First-principles data

compound; system; method; remark; equilibrium defect charge state across the full band gap of In0.5Ga0.5As [e]
V_As–S complex near the interface of Al2O3 with As-terminated In0.5Ga0.5As(001); 1.1 Å into the In0.5Ga0.5As from interface 1, the upper As-terminated (001) face of In0.5Ga0.5As against Al2O3; HISS; "one site in one model; shallow levels aren't counted"; 1
interstitial H atom near the interface of In0.5Ga0.5As strained in-plane to InP(001); 3.4 Å into the InP from interface 1, bonded to 1 P at charge +1, bonded to 1 In at charge -1; HISS; "one site in one model; shallow levels aren't counted; its depth differs with its charge"; 1